Simulation summary

H2O2* dissociation to OOH* + H* on Cl/Mo(110) with 8.9 Cl atoms/nm², cell cross-section 1.12 nm^2 by RPBE//rev-vdW-DF2 (remark: an adsorbed state may be short-lived; only a state on top of the layer, and a chemisorbed one may have been missed; only an estimate, as no saddle converged; a reactant or product has no intact minimum; the reactant is unbound in this method, so this means little) => barrier height from the adsorbed reactant to the transition state 1.64 eV
one B atom on suspended single-layer 1H-MoS2 with one upper-face S replaced by O by r2SCAN+rVV10 (remark: r2SCAN+rVV10 missed the one such barrier measured; bonds of the sheet break open; a trap on the path costs more to leave; only between two bound sites, not for getting free) => barrier to pass through the sheet from where it lands, from above 1.37 eV, permeation barrier from below, referenced to the landing site 1.49 eV
gallium monophosphide, complex of magnesium replacing gallium and oxygen replacing phosphorus, most stable configuration of each charge state by HSE06 (remark: not checked against measurements) => acceptor level (0/-) above Ev 1.65 eV, pressure derivative of the (0/-1) level position above the valence-band maximum 36 meV/GPa, d(EC − ET)/dp, 0/-1 level -55 meV/GPa
MgAl2O4 glass, one Kr atom, at one cell's bottleneck, in a ring of 4 Al, 1 Mg and 5 O atoms, centred 1.98 Å from the nearest atom of the undisturbed glass, closest contact Kr to O 2.49 Å by r2SCAN+rVV10 (remark: not checked against measurements; a learned potential made the glass; bonds of the glass change; a lower path may be missing) => ETS − E_gas for permeation (TS: highest point of the easiest path through the glass, gas: free-gas reference state) 7.05 eV, activation energy for diffusion, from the most stable site to the top of the easiest path through the glass 4.30 eV, zero-point energy correction to the permeation barrier 0.03 eV